First-principles data

According to r2SCAN+rVV10, NaCl-type ThAs has a calculated density of 9.48 g cm⁻³, a signed distance to the hull of all other phases (positive above) of -220 meV per atom, an energy of cohesion of 6.31 eV/atom and a N(E$_F$) of 0.64 per eV per atom. At the r2SCAN+rVV10 level, YPtSb in #216 shows a calculated density of 9.55 g cm⁻³, a signed distance to the hull of all other phases (positive above) of -163 meV per atom and an energy of cohesion of 5.76 eV/atom. According to r2SCAN meta-GGA, Cs2SnF6 in P-3m1 has a calculated density of 4.78 g cm⁻³, a signed distance to the hull of all other phases (positive above) of -66 meV per atom and an energy of cohesion of 4.12 eV/atom. According to r2SCAN meta-GGA, BiScO$_3$ in #161 has a calculated density of 7.27 g cm⁻³, a signed distance to the hull of all other phases (positive above) of 27 meV per atom and an energy of cohesion of 5.51 eV/atom. According to r2SCAN+rVV10, half-Heusler YPdSb has a calculated density of 7.50 g cm⁻³, a signed distance to the hull of all other phases (positive above) of -130 meV per atom and an energy of cohesion of 5.10 eV/atom. As measured, Nb3Sn (Pm-3n) has a density of 8.92 g/cm³. At the DFT (PBEsol) level, A15 Nb$_3$Sn in #223 shows a calculated density of 9.08 g cm⁻³ and a N(E$_F$) of 1.86 per eV per atom. At the r2SCAN meta-GGA level, ZrBeB in #187 shows a calculated density of 5.23 g cm⁻³, a signed distance to the hull of all other phases (positive above) of 19 meV per atom, an energy of cohesion of 5.86 eV/atom and a N(E$_F$) of 0.35 per eV per atom. According to r2SCAN meta-GGA, Nb$_4$NiSi in #124 has a calculated density of 7.96 g cm⁻³, a signed distance to the hull of all other phases (positive above) of 41 meV per atom, an energy of cohesion of 6.24 eV/atom and a N(E$_F$) of 0.86 per eV per atom. At the r2SCAN meta-GGA level, half-Heusler LiAlGe shows a calculated density of 3.33 g cm⁻³, a signed distance to the hull of all other phases (positive above) of -153 meV per atom and an energy of cohesion of 3.37 eV/atom. At the r2SCAN meta-GGA level, samarium platinum silicide (SmPt2Si2) in P4/nmm shows a calculated density of 11.33 g cm⁻³, a signed distance to the hull of all other phases (positive above) of -85 meV per atom and a N(E$_F$) of 0.45 per eV per atom. At the r2SCAN+rVV10 level, Zn$_3$BeTe$_4$ in #215 shows a calculated density of 5.58 g cm⁻³, a signed distance to the hull of all other phases (positive above) of 12 meV per atom and an energy of cohesion of 2.87 eV/atom. Experimentally, YCuSe2 (trigonal, P-3) has a density of 5.57 g/cm³ (X-ray). According to r2SCAN meta-GGA, YCuSe$_2$ in #160 has a calculated density of 5.40 g cm⁻³, a signed distance to the hull of all other phases (positive above) of 60 meV per atom and an energy of cohesion of 4.64 eV/atom. In experiments on OsAs2 (Pnnm), the density is 11.2 g/cm³ (omeiite, 298 K, calculated from cell of natural mineral, about 14% Ru on Os site, X-ray cell). According to r2SCAN meta-GGA, omeiite (OsAs$_2$) in #58 has a calculated density of 11.04 g cm⁻³, a signed distance to the hull of all other phases (positive above) of -184 meV per atom and an energy of cohesion of 4.90 eV/atom. According to r2SCAN meta-GGA, Cs$_3$CoF$_6$ in #225 has a calculated density of 4.77 g cm⁻³, a signed distance to the hull of all other phases (positive above) of -21 meV per atom and an energy of cohesion of 3.94 eV/atom. According to r2SCAN meta-GGA, Heusler Pd$_2$ZrAl in #225 has a calculated density of 8.30 g cm⁻³, a signed distance to the hull of all other phases (positive above) of 27 meV per atom, an energy of cohesion of 5.20 eV/atom and a N(E$_F$) of 0.64 per eV per atom. At the r2SCAN meta-GGA level, Nb4FeGe in P4/mcc shows a calculated density of 8.37 g cm⁻³, a signed distance to the hull of all other phases (positive above) of 92 meV per atom, an energy of cohesion of 5.89 eV/atom and a N(E$_F$) of 0.80 per eV per atom. According to r2SCAN+rVV10, KNaTe in #194 has a calculated density of 3.24 g cm⁻³, a signed distance to the hull of all other phases (positive above) of 42 meV per atom and an energy of cohesion of 2.68 eV/atom. According to r2SCAN+rVV10, NaTaN$_2$ in #166 has a calculated density of 8.18 g cm⁻³, a signed distance to the hull of all other phases (positive above) of -174 meV per atom and an energy of cohesion of 5.93 eV/atom. According to r2SCAN+rVV10, CsPbI$_3$ in #63 has a calculated density of 5.33 g cm⁻³, a signed distance to the hull of all other phases (positive above) of 14 meV per atom and an energy of cohesion of 2.83 eV/atom. At the r2SCAN+D4 level, ScOBr in #129 shows a calculated density of 4.29 g cm⁻³ and a signed distance to the hull of all other phases (positive above) of 42 meV per atom. According to r2SCAN meta-GGA, Hf$_2$PdH$_2$ in #139 has a calculated density of 12.40 g cm⁻³, a signed distance to the hull of all other phases (positive above) of 51 meV per atom, an energy of cohesion of 4.85 eV/atom and a N(E$_F$) of 0.71 per eV per atom. At the r2SCAN meta-GGA level, FeBi$_2$ in #58 shows a calculated density of 10.39 g cm⁻³, a signed distance to the hull of all other phases (positive above) of 310 meV per atom, an energy of cohesion of 2.77 eV/atom and a N(E$_F$) of 0.43 per eV per atom. When Cs2LiYBr6 (Fm-3m) is measured, the density is 4.1 g/cm³ (Ce-doped). At the r2SCAN+rVV10 level, Cs2LiYBr6 in Fm-3m shows a calculated density of 4.24 g cm⁻³, a signed distance to the hull of all other phases (positive above) of -16 meV per atom and an energy of cohesion of 3.74 eV/atom. At the r2SCAN meta-GGA level, LiBaAs in #187 shows a calculated density of 4.46 g cm⁻³, a signed distance to the hull of all other phases (positive above) of 44 meV per atom and an energy of cohesion of 3.30 eV/atom. According to r2SCAN+D4, beta-HfNBr has a calculated density of 8.12 g cm⁻³ and a signed distance to the hull of all other phases (positive above) of -153 meV per atom. At the r2SCAN+rVV10 level, rock-salt ThSb shows a calculated density of 9.18 g cm⁻³, a signed distance to the hull of all other phases (positive above) of -46 meV per atom, an energy of cohesion of 5.66 eV/atom and a N(E$_F$) of 0.73 per eV per atom. At the r2SCAN meta-GGA level, AgMg2InS4 in Cm shows a calculated density of 3.52 g cm⁻³, a signed distance to the hull of all other phases (positive above) of 37 meV per atom and an energy of cohesion of 3.65 eV/atom. Measurements on Li2Te (Fm-3m) find a density of 3.39 g/cm³ (fluorite, X-ray) and a cohesive energy of 2.97 eV per atom (heats of formation). At the r2SCAN meta-GGA level, antifluorite Li2Te in Fm-3m shows a calculated density of 3.40 g cm⁻³, a signed distance to the hull of all other phases (positive above) of -254 meV per atom and an energy of cohesion of 3.00 eV/atom. According to r2SCAN meta-GGA, CsTlO$_2$ in #166 has a calculated density of 8.37 g cm⁻³, a signed distance to the hull of all other phases (positive above) of 26 meV per atom and an energy of cohesion of 3.16 eV/atom. According to r2SCAN+rVV10, KAg$_2$TaSe$_4$ in #40 has a calculated density of 5.35 g cm⁻³, a signed distance to the hull of all other phases (positive above) of 17 meV per atom and an energy of cohesion of 4.03 eV/atom. According to r2SCAN+rVV10, K$_2$AgTaS$_4$ in #70 has a calculated density of 3.81 g cm⁻³, a signed distance to the hull of all other phases (positive above) of -4 meV per atom and an energy of cohesion of 4.39 eV/atom. According to r2SCAN meta-GGA, NaMgAs in #129 has a calculated density of 2.98 g cm⁻³, a signed distance to the hull of all other phases (positive above) of -97 meV per atom and an energy of cohesion of 2.68 eV/atom.